When the Al-terminated RuAl(100) surface with one Al atom at 5.8 Å depth replaced by W is calculated with RPBE on rescaled rev-vdW-DF2 geometries (remark: the same calculation in rev-vdW-DF2 missed its lab check on pure metals), the substitution energy (W taken from solid W, Al returned to solid Al) is 0.29 eV.
When one tungsten atom incorporated in delta-phase Ni2Si at the nickel lattice site 3.8 Å below the (100) surface terminated by nickel (axis convention b < a < c) is calculated with r2SCAN+rVV10 on rescaled rev-vdW-DF2 geometries (remark: the same calculation in rev-vdW-DF2 missed its lab check on pure metals; the clean slab may be magnetic), the substitution energy (W taken from solid W, Ni returned to ferromagnetic solid Ni) is 1.98 eV.
When one B-for-Si substitution 3.1 Å deep in C54-type TiSi2(111) with Si termination (indexed with a < b < c, B off-site after relaxation) is calculated with RPBE on rescaled rev-vdW-DF2 geometries (remark: the same calculation in rev-vdW-DF2 missed its lab check on pure metals; the clean surface is partly reconstructed), the substitution energy (B taken from gaseous BH3 minus 3/2 H2, Si returned to solid Si) is 0.63 eV and the segregation energy (from the like site 4.4 Å deep, negative if this site is favored) is 0.07 eV.
When the Sb_Ta defect 0.8 Å beneath the Si-terminated (10-12) surface of TaSi2 (optimized geometry has Sb off its nominal site) is calculated with r2SCAN+rVV10 on rescaled rev-vdW-DF2 geometries (remark: the same calculation in rev-vdW-DF2 missed its lab check on pure metals; metastable, as the impurity lies lower away from the site), the substitution energy (Sb taken from gaseous SbH3 minus 3/2 H2, Ta returned to solid Ta) is 0.54 eV.
When F in place of one Mo atom in the top plane of the stepped Mo(321) surface (F relaxes off the site) is calculated with r2SCAN+rVV10 on rescaled rev-vdW-DF2 geometries (remark: the same calculation in rev-vdW-DF2 missed its lab check on pure metals; metastable, as the impurity lies lower away from the site), the substitution energy (F taken from gaseous HF minus ½ H2, Mo returned to solid Mo) is -1.45 eV and the segregation energy (from the like site 4.0 Å deep, negative if this site is favored) is -5.21 eV.
When S substituting for one Ni atom at a depth of 4.0 Å in Ni/Si-terminated NiSi(111) (axis convention b < a < c) is calculated with r2SCAN+rVV10 on rescaled rev-vdW-DF2 geometries (remark: the same calculation in rev-vdW-DF2 missed its lab check on pure metals), the substitution energy (S taken from gaseous H2S minus H2, Ni returned to ferromagnetic solid Ni) is 3.21 eV.
We ran RPBE on rescaled rev-vdW-DF2 geometries on O substituting for one Mo atom at a depth of 3.1 Å in Si-terminated tetragonal MoSi2(112) (optimized geometry has O off its nominal site) (remark: the same calculation in rev-vdW-DF2 missed its lab check on pure metals) and found that its substitution energy (O taken from gaseous H2O minus H2, Mo returned to solid Mo) is 3.39 eV and its segregation energy (from the like site 5.0 Å deep, negative if this site is favored) is -0.79 eV.
We ran r2SCAN+rVV10 on rescaled rev-vdW-DF2 geometries on N substituting for one Si atom at a depth of 0.7 Å in Si/Ti-terminated TiSi(210) (axes b < c < a, N relaxes off the site) (remark: the same calculation in rev-vdW-DF2 missed its lab check on pure metals) and found that its substitution energy (N taken from gaseous NH3 minus 3/2 H2, Si returned to solid Si) is 1.37 eV and its segregation energy (from the like site 5.0 Å deep, negative if this site is favored) is -0.17 eV.
We ran RPBE on rescaled rev-vdW-DF2 geometries on Mn substituting for one Ir atom at a depth of 4.4 Å in Ir(111) (remark: the same calculation in rev-vdW-DF2 missed its lab check on pure metals) and found that its substitution energy (Mn taken from a free Mn atom, Ir returned to solid Ir) is -3.92 eV.
When the Cu_Zr defect 1.1 Å beneath the Si-terminated (021) surface of ZrSi2 (axes c < a < b) is calculated with r2SCAN+rVV10 on rescaled rev-vdW-DF2 geometries (remark: the same calculation in rev-vdW-DF2 missed its lab check on pure metals), the substitution energy (Cu taken from solid Cu, Zr returned to solid Zr) is 3.33 eV and the segregation energy (from the like site 4.6 Å deep, negative if this site is favored) is -0.83 eV.
When W substituting for one Cu atom at a depth of 4.1 Å in Cu(111) is calculated with BEEF-vdW on rescaled rev-vdW-DF2 geometries (remark: the same calculation in rev-vdW-DF2 missed its lab check on pure metals), the substitution energy (W taken from solid W, Cu returned to solid Cu) is 2.24 eV.
We ran r2SCAN+rVV10 on rescaled rev-vdW-DF2 geometries on Al-terminated γ-TiAl(110) with one Al atom replaced by P at a depth of 2.7 Å (planes indexed using the cell with four atoms) (remark: the same calculation in rev-vdW-DF2 missed its lab check on pure metals; the slab may have a lower magnetic state) and found that its substitution energy (P taken from gaseous PH3 minus 3/2 H2, Al returned to solid Al) is -0.50 eV and its segregation energy (from the like site 5.5 Å deep, negative if this site is favored) is 0.13 eV.
When one Ru atom replacing one Si atom 4.4 Å under the Si-terminated (112) face of WSi2 in its tetragonal form (optimized geometry has Ru off its nominal site) is calculated with r2SCAN+rVV10 on rescaled rev-vdW-DF2 geometries (remark: the same calculation in rev-vdW-DF2 missed its lab check on pure metals), the substitution energy (Ru taken from solid Ru, Si returned to solid Si) is 2.58 eV.
We ran BEEF-vdW on rescaled rev-vdW-DF2 geometries on C in place of one Si atom 5.1 Å below the Si-terminated PtSi(011) surface (axes b < a < c, C relaxes off the site) (remark: the same calculation in rev-vdW-DF2 missed its lab check on pure metals) and found that its substitution energy (C taken from gaseous CH4 minus 2 H2, Si returned to solid Si) is 4.69 eV.
When Ru in place of one W atom 2.2 Å below the W(110) surface is calculated with RPBE on rescaled rev-vdW-DF2 geometries (remark: the same calculation in rev-vdW-DF2 missed its lab check on pure metals), the substitution energy (Ru taken from solid Ru, W returned to solid W) is 0.77 eV and the segregation energy (from the like site 4.4 Å deep, negative if this site is favored) is 0.01 eV.
When a single P-for-Si substitution in the terminating Si plane of NbSi2(10-12) is calculated with rev-vdW-DF2 (remark: this method missed its lab check on pure metals), the substitution energy (P taken from gaseous PH3 minus 3/2 H2, Si returned to solid Si) is -1.21 eV and the segregation energy (from the like site 4.1 Å deep, negative if this site is favored) is -0.65 eV.
When substitutional Ru at the Si site 3.0 Å below the Co/Si-terminated CoSi(100) surface is calculated with BEEF-vdW on rescaled rev-vdW-DF2 geometries (remark: the same calculation in rev-vdW-DF2 missed its lab check on pure metals; the clean slab may be magnetic), the substitution energy (Ru taken from solid Ru, Si returned to solid Si) is 2.60 eV.
When the Si-terminated NiSi2(111) surface with one Si atom at 1.4 Å depth replaced by Al is calculated with rev-vdW-DF2 (remark: this method missed its lab check on pure metals), the substitution energy (Al taken from solid Al, Si returned to solid Si) is -0.51 eV and the segregation energy (from the like site 4.6 Å deep, negative if this site is favored) is 0.28 eV.
When Sn in place of one Rh atom 1.8 Å below the Rh(100) surface is calculated with rev-vdW-DF2 (remark: this method missed its lab check on pure metals), the substitution energy (Sn taken from solid α-Sn, Rh returned to solid Rh) is -0.56 eV and the segregation energy (from the like site 3.7 Å deep, negative if this site is favored) is -0.10 eV.
We ran PBEsol on r2SCAN geometries on W_Ti substitutional defect in amorphous Ti35Al15N50 (unweighted average over sites) (remark: not checked against measurements; a learned potential made the glass) and found that its substitution energy (against bulk W and bulk Ti) is 2.63 eV.
When a single Mo_Ru defect on a site 3.9 Å under the stepped (10-15) surface of Ru is calculated with BEEF-vdW on rescaled rev-vdW-DF2 geometries (remark: the same calculation in rev-vdW-DF2 missed its lab check on pure metals), the substitution energy (Mo taken from solid Mo, Ru returned to solid Ru) is -0.35 eV.
When Pd_Ti substitutional defect in amorphous Ti42C17N41 (unweighted average over sites) is calculated with PBEsol on r2SCAN geometries (remark: not checked against measurements; a learned potential made the glass), the substitution energy (against bulk Pd and bulk Ti) is 4.09 eV.
We ran r2SCAN+rVV10 on rescaled rev-vdW-DF2 geometries on N in place of one Ti atom 1.1 Å below the Si/Ti-terminated Ti5Si3(0001) surface (N relaxes off the site) (remark: the same calculation in rev-vdW-DF2 missed its lab check on pure metals; the slab may have a lower magnetic state; not fully relaxed; a whole plane shifted sideways, so it may depend on the slab's size) and found that its substitution energy (N taken from gaseous NH3 minus 3/2 H2, Ti returned to solid Ti) is 2.60 eV and its segregation energy (from the like site 3.8 Å deep, negative if this site is favored) is -1.04 eV.
When a single Sb-for-Al substitution in the terminating Al plane of Al3Ti(110) is calculated with RPBE on rescaled rev-vdW-DF2 geometries (remark: the same calculation in rev-vdW-DF2 missed its lab check on pure metals), the substitution energy (Sb taken from gaseous SbH3 minus 3/2 H2, Al returned to solid Al) is -1.73 eV and the segregation energy (from the like site 5.4 Å deep, negative if this site is favored) is -1.11 eV.
When the As_Si defect at a site 4.2 Å beneath the Ru/Si-terminated (110) surface of CsCl-structured RuSi is calculated with RPBE on rescaled rev-vdW-DF2 geometries (remark: the same calculation in rev-vdW-DF2 missed its lab check on pure metals), the substitution energy (As taken from gaseous AsH3 minus 3/2 H2, Si returned to solid Si) is 1.10 eV.
When I in place of one Ni atom in the top plane of the ferromagnetic Ni(111) surface (optimized geometry has I off its nominal site) is calculated with r2SCAN+rVV10 on rescaled rev-vdW-DF2 geometries (remark: the same calculation in rev-vdW-DF2 missed its lab check on pure metals), the substitution energy (I taken from gaseous HI minus ½ H2, Ni returned to ferromagnetic solid Ni) is -1.25 eV and the segregation energy (from the like site 4.0 Å deep, negative if this site is favored) is -3.94 eV.
We ran PBEsol on r2SCAN geometries on In_Ru substitutional defect in amorphous Ru50Ta50 (unweighted average over sites) (remark: not checked against measurements; a learned potential made the glass; only 2 sites gave a value) and found that its substitution energy (against bulk In and bulk Ru) is 0.99 eV.
We ran r2SCAN+rVV10 on rescaled rev-vdW-DF2 geometries on a single Sn-for-Si substitution in the terminating Si plane of CoSi2(111) (remark: the same calculation in rev-vdW-DF2 missed its lab check on pure metals; the thin clean slab is slightly more stable with its upper planes slid) and found that its substitution energy (Sn taken from solid α-Sn, Si returned to solid Si) is 0.00 eV and its segregation energy (from the like site 6.1 Å deep, negative if this site is favored) is -1.85 eV.
When Mn substituting for one Al atom at a depth of 4.7 Å in Al(111) is calculated with RPBE on rescaled rev-vdW-DF2 geometries (remark: the same calculation in rev-vdW-DF2 missed its lab check on pure metals), the substitution energy (Mn taken from a free Mn atom, Al returned to solid Al) is -3.69 eV.
When In substituting for one Al atom at a depth of 4.1 Å in Al/Co-terminated CoAl(110) is calculated with RPBE on rescaled rev-vdW-DF2 geometries (remark: the same calculation in rev-vdW-DF2 missed its lab check on pure metals), the substitution energy (In taken from gaseous InH3 minus 3/2 H2, Al returned to solid Al) is 0.50 eV.
We ran rev-vdW-DF2 on the Si-terminated Mo3Si(110) surface with one Si atom at 3.2 Å depth replaced by Al (remark: this method missed its lab check on pure metals) and found that its substitution energy (Al taken from solid Al, Si returned to solid Si) is 0.24 eV.
When one Ga solute atom at a substitutional site 4.0 Å under the FM Co(0001) surface is calculated with r2SCAN+rVV10 on rescaled rev-vdW-DF2 geometries (remark: the same calculation in rev-vdW-DF2 missed its lab check on pure metals), the substitution energy (Ga taken from gaseous GaH3 minus 3/2 H2, Co returned to ferromagnetic solid Co) is -1.80 eV.